C₁₆H₁₅N₃O (space group P1̄, No. 2) was studied in HSE06, where its computed energy band gap equals 3.50 eV. Sn₄SbAsTe₂ (space group P2/m, No. 10) was studied in HSE06, where its computed energy band gap equals 0.00 eV. C₁₀H₆Cl₂N₂O₂ (space group P2₁/c, No. 14) was studied in HSE06, where its computed energy band gap equals 3.43 eV. C₄H₁₄F₅InN₂ (space group Ibam, No. 72) was studied in HSE06, where its computed energy band gap equals 7.48 eV. TRHSe (Rb₃HSe₂O₈) (space group C2/m, No. 12) was studied in HSE06, where its computed energy band gap equals 5.95 eV. In₈As (space group I4/mmm, No. 139) was studied in r2SCAN, where its computed energy band gap equals 0.00 eV. MgMnFeO₄ (space group P4₁22, No. 91) was studied in HSE06, where its computed energy band gap equals 2.17 eV. TlGeF₃ (space group P2₁/m, No. 11) was studied in HSE06, where its computed energy band gap equals 4.02 eV. La₂RhGe (space group Amm2, No. 38) was studied in r2SCAN, where its computed energy band gap equals 0.00 eV. Li₆Ti₂O₇ (space group P1̄, No. 2) was studied in HSE06, where its computed energy band gap equals 4.89 eV. BaH(OH) (space group P4/nmm, No. 129) was studied in HSE06, where its computed energy band gap equals 3.94 eV. Within r2SCAN, Ti₃NiGa₂ (space group P4/mmm, No. 123) is found to have a computed energy band gap of 0.00 eV.